## TaW3 (No. 123)
PBEsol+SOC results
dimensionless electron–phonon coupling (EPC) strength λ: 0.18
Σλ_ν/λ for the three lowest phonon branches (ν = 1–3): 27 %
SC transition temperature (Tc): 0.00 K
anisotropic superconducting transition temperature: 0.00 K
electronic heat capacity coefficient renormalised by electron-phonon coupling: 4.3 mJ/(K² mol of formula units)
total DOS at the Fermi level (both spins): 0.39 per eV per atom

## Ag2Au3 (No. 139)
PBEsol+SOC results
dimensionless electron–phonon coupling (EPC) strength λ: 0.16
Σλ_ν/λ for the three lowest phonon branches (ν = 1–3): 30 %
SC transition temperature (Tc): 0.00 K
anisotropic superconducting transition temperature: 0.00 K
electronic heat capacity coefficient renormalised by electron-phonon coupling: 3.9 mJ/(K² mol of formula units)
total DOS at the Fermi level (both spins): 0.28 per eV per atom

## Ta4NiP (P4/mcc)
r2SCAN results
dimensionless electron–phonon coupling (EPC) strength λ: 0.49
Σλ_ν/λ for the three lowest phonon branches (ν = 1–3): 14 %
SC transition temperature (Tc): 1.2 K
anisotropic superconducting transition temperature: 1.3 K
Tc (McMillan): 1.3 K
Allen-Dynes superconducting critical temperature: 1.4 K

## BaIrCuAl5 (Imm2)
PBEsol+SOC results
dimensionless electron–phonon coupling (EPC) strength λ: 0.30
Σλ_ν/λ for the three lowest phonon branches (ν = 1–3): 22 %
SC transition temperature (Tc): 0.00 K
anisotropic superconducting transition temperature: 0.00 K
electronic heat capacity coefficient renormalised by electron-phonon coupling: 7.3 mJ/(K² mol of formula units)
total DOS at the Fermi level (both spins): 0.30 per eV per atom

## TbRu2CP (No. 63)
r2SCAN results
dimensionless electron–phonon coupling (EPC) strength λ: 0.30
Σλ_ν/λ for the three lowest phonon branches (ν = 1–3): 13 %
SC transition temperature with 4f magnetism ignored: 0.00 K
anisotropic-gap critical temperature with the 4f electrons treated as non-magnetic: 0.00 K
electronic heat capacity coefficient renormalised by electron-phonon coupling: 4.5 mJ/(K² mol of formula units)
total DOS at the Fermi level (both spins): 0.30 per eV per atom

## BaPdPtSb2 (No. 139)
PBEsol+SOC results
dimensionless electron–phonon coupling (EPC) strength λ: 0.50
Σλ_ν/λ for the three lowest phonon branches (ν = 1–3): 30 %
SC transition temperature (Tc): 0.65 K
anisotropic superconducting transition temperature: 0.75 K
Tc (McMillan): 0.76 K
Allen-Dynes superconducting critical temperature: 0.78 K

## Sr3Ir4Sn4 (No. 217)
PBEsol+SOC results
dimensionless electron–phonon coupling (EPC) strength λ: 0.64
Σλ_ν/λ for the three lowest phonon branches (ν = 1–3): 14 %
SC transition temperature (Tc): 2.4 K
anisotropic superconducting transition temperature: 2.4 K
Tc (McMillan): 2.6 K
Allen-Dynes superconducting critical temperature: 2.7 K

## B2 YIn
r2SCAN results
dimensionless electron–phonon coupling (EPC) strength λ: 0.26
Σλ_ν/λ for the three lowest phonon branches (ν = 1–3): 68 %
SC transition temperature (Tc): 0.00 K
anisotropic superconducting transition temperature: 0.00 K
electronic heat capacity coefficient renormalised by electron-phonon coupling: 2.7 mJ/(K² mol of formula units)
total DOS at the Fermi level (both spins): 0.45 per eV per atom

## CuAu3 (No. 221)
r2SCAN results
dimensionless electron–phonon coupling (EPC) strength λ: 0.23
Σλ_ν/λ for the three lowest phonon branches (ν = 1–3): 42 %
SC transition temperature (Tc): 0.00 K
anisotropic superconducting transition temperature: 0.00 K
electronic heat capacity coefficient renormalised by electron-phonon coupling: 3.3 mJ/(K² mol of formula units)
total DOS at the Fermi level (both spins): 0.28 per eV per atom

## HfZrAl4 (No. 216)
r2SCAN results
dimensionless electron–phonon coupling (EPC) strength λ: 0.07
Σλ_ν/λ for the three lowest phonon branches (ν = 1–3): 26 %
SC transition temperature (Tc): 0.00 K
anisotropic superconducting transition temperature: 0.00 K
electronic heat capacity coefficient renormalised by electron-phonon coupling: 2.5 mJ/(K² mol of formula units)
total DOS at the Fermi level (both spins): 0.17 per eV per atom

## Co2PdTe4 (No. 227)
r2SCAN results
dimensionless electron–phonon coupling (EPC) strength λ: 0.34
Σλ_ν/λ for the three lowest phonon branches (ν = 1–3): 23 %
SC transition temperature (Tc): 0.00 K
anisotropic superconducting transition temperature: 0.00 K
electronic heat capacity coefficient renormalised by electron-phonon coupling: 8.6 mJ/(K² mol of formula units)
total DOS at the Fermi level (both spins): 0.39 per eV per atom

## BaRhPdSn2 (No. 129)
r2SCAN results
dimensionless electron–phonon coupling (EPC) strength λ: 0.35
Σλ_ν/λ for the three lowest phonon branches (ν = 1–3): 27 %
SC transition temperature (Tc): 0.00 K
anisotropic superconducting transition temperature: 0.00 K
electronic heat capacity coefficient renormalised by electron-phonon coupling: 6.8 mJ/(K² mol of formula units)
total DOS at the Fermi level (both spins): 0.43 per eV per atom